Within DFT-HSE06, a-HfO$_2$/a-In$_2$O$_3$ interface with a nearby oxygen vacancy (5.4 Å deep in a-HfO$_2$, measured from interface 1) (remark: one site in one model; one charge is only metastable; a nearby site is lower; a lower state of another sort isn't counted; a lower structure may be missing; this method missed its lab check) is found to have a +2/+1 CTL referenced to the VBM of amorphous In$_2$O$_3$ of 3.68 eV and a +2/0 CTL referenced to the VBM of amorphous In$_2$O$_3$ of 3.33 eV.